Calculated properties

compound & symmetry & theory & magnetic moment [μB/atom] \\
\hline
Mg4ZnO5 & I4/m & r2SCAN+rVV10 & 0.00 \\